Computed values

r2SCAN predicts that Mg2Ni3P [R-3m] has a magnetic moment per atom of 0.00 μB/atom.

r2SCAN+rVV10 predicts that RbFeSe2 [Immm] has a mean atomic volume of 28.9 A^3/atom.

r2SCAN, from the Fermi surface predicts that CoGa3 [P42/mnm] has a mean plasma frequency of 2.53 eV.

r2SCAN+rVV10 gives ordered W0.5Mo0.5O3 [Pc] a static dielectric constant of 48.0.

r2SCAN+rVV10 predicts that LiUCl6 [R-3] has a mean atomic volume of 25.4 A^3/atom.

r2SCAN+rVV10 gives KIO3 [Cc] a compression modulus of 32 GPa.

r2SCAN+rVV10 gives Na3TlSe [I4/mmm] a magnetic moment per atom of 0.00 μB/atom.

r2SCAN+rVV10 predicts that Cs2Cu5Se4 [Cmcm] has a mean atomic volume of 22.7 A^3/atom.

r2SCAN linear response gives CaMnZnP2 [P3m1] (transition: Néel) a Weiss temperature from linear-response exchange parameters of -1066 K.

r2SCAN, averaged at 300 K gives BiI2Cl [C2/m] a mean hole effective mass mh* of 1.57 m_0.

r2SCAN+rVV10 predicts that K2Ni3Te4 [Fmmm] has a magnetic moment per atom of 0.00 μB/atom.

r2SCAN+rVV10, from the optical spectrum gives InMo6S8 [R-3] a free-carrier plasma energy of 1.68 eV.